DFT results

We ran r²SCAN+rVV10 on the etch step (*Ge)(*Si)(*SiH)SiH + F2(g) → (*Ge)(*Si)SiHF + *SiHF (F2 breaking the Si-Si dimer bond; Ge in place of one of the site's Si neighbours) on H-terminated Si(100)-(2×1), one H per dimer atom (1.18 nm² supercell) and found that its ΔZPE of reaction (separated reactants → product) is 0.09 eV.

We ran r²SCAN+rVV10 on the etch step (*Si)Ge(OH)3 + H2O(g) → *SiH + Ge(OH)4(g) (H2O breaking the last Ge-Si back bond; once the site has reacted with 2 H2O) on Si0.5Ge0.5(100)-(2×1), with one H on each dimer atom (at the Ge that starts bonded to O at 1.78, O at 1.79, O at 1.80 and Si at 2.39 Å, whose 2.39 Å bond breaks, 1.22 nm² cell) (remark: may include the relief of strain in an etched pit; one random arrangement of the alloy) and found that its ZPE contribution to the overall reaction energy (reactants and products both separated) is -0.02 eV.

We ran r²SCAN+rVV10 on the reaction Ge2H6(g) → GeH3* + GeH3* (dissociative adsorption; GeH3 goes to the Sn atom and GeH3 to the Ge atom) at the two atoms of one dimer (bare Ge and bare Sn) on otherwise H-covered Ge(001) with a (2×1) reconstruction (2.56 nm² supercell) (remark: other bonds change too; the product isn't quite the equation's) and found that its ΔZPE of reaction (separated reactants → product) is -0.05 eV.

We ran r²SCAN+rVV10 on the reaction O-Hf(NMe2)3* + H2O → O-Hf(NMe2)2(OH)* + HNMe2 (co-reactant's ligand exchange; following O-H* + Hf(NMe2)4 → O-Hf(NMe2)3* + HNMe2; the grafted Hf is bonded to one O and one OH of the surface) on amorphous InGaZnO₄ with 6.9 OH/nm² (1.16 nm² supercell) (remark: one patch of a glass that a learned potential made; other bonds change too) and found that its ΔE_ZPE of the overall reaction, from separated reactants to separated products is 0.15 eV.

When the reaction SiH4 → SiH3* + H* (dissociative adsorption) on bare Ru(0001) (1.01 nm² cell) is calculated with r²SCAN+rVV10 (remark: other bonds change too), the ΔZPE of reaction (separated reactants → product) is -0.10 eV.

We ran r²SCAN+rVV10 on the etch step ClF3(g) → ClF2 (on 2 Ni) + F (on 1 Ni) (ClF3 breaking its Cl-F bond) on clean NiO(100) (1.38 nm² supercell) (remark: no Hubbard U) and found that its ΔZPE of reaction (separated reactants → product) is 0.00 eV.

When the reaction P-O + H2O → P-OH + H-O of one molecule with one P-O bond in BPSG with an atomic ratio B:P:Si = 3:2:14 (modeled as Si₂₈B₆P₄O₇₅) (at one 1.58 Å bond between the attacked P (bonded to 4 O) and the leaving O (bonded to 1 P and 1 Si, bond angle 131°), selected for its low transition state) is calculated with r²SCAN+rVV10 (remark: the glass is a bond-switching model), the ZPVE contribution to the reaction energy ΔE_r (w.r.t. the gas-phase reactant and guest-free glass) is 0.10 eV.

When the reaction O-H* + O-TaCl4* → (O)2TaCl3* + HCl (later ligand exchange; following O-H* + TaCl5 → O-TaCl4* + HCl; the grafted Ta is bonded to one O and one OH of the surface) on amorphous SiO₂ with 4.1 OH/nm² (1.45 nm² supercell) is calculated with r²SCAN+rVV10 (remark: one patch of a glass that a learned potential made), the ZPE correction to the reaction energy, with separated products as the final state is -0.17 eV.

When the reaction Al-N + H2O → Al-OH + H-N of one molecule with one Al-N bond in amorphous AlN (at one 2.04 Å bond picked for a low transition state, with the attacked Al bonded to 4 N, and the leaving N to 4 Al at angles of 87°, 114° and 116° to the bond) is calculated with r²SCAN+rVV10 (remark: a learned potential made the glass; other bonds change too), the ZPVE contribution to the reaction energy ΔE_r (w.r.t. the gas-phase reactant and guest-free glass) is 0.17 eV.

We ran r²SCAN+rVV10 on the etch step (*C)SiH3 + H(g) → *C• + SiH4(g) (H• breaking the last Si-C back bond, from the Si side; once the site has reacted with 2 H2) on H-terminated 4H-SiC(0001) (one H per surface Si atom) (cell area 0.98 nm²) (remark: may include the relief of strain in an etched pit; on the hexagonally stacked one of this polytype's two terraces; other bonds change too) and found that its ZPE contribution to the overall reaction energy (reactants and products both separated) is 0.09 eV.

We ran r²SCAN+rVV10 on the reaction O-H* + Zr(NMe2)4 → O-Zr(NMe2)3* + HNMe2 (first ligand exchange) on amorphous Ta₂O₅ with 4.7 OH/nm² (1.27 nm² supercell) (remark: one patch of a glass that a learned potential made; other bonds change too) and found that its ΔE_ZPE of the overall reaction, from separated reactants to separated products is 0.05 eV.

When the reaction Cl* + H* → HCl(g) (recombinative desorption) at the two atoms of one dimer (Si-Cl and Si-H) on otherwise H-covered Si(001)-2×1, with one As atom just under the site (2.36 nm² cell) is calculated with r²SCAN+rVV10 (remark: its electronic state is in doubt), the ZPE correction to the reaction energy, with separated products as the final state is -0.08 eV.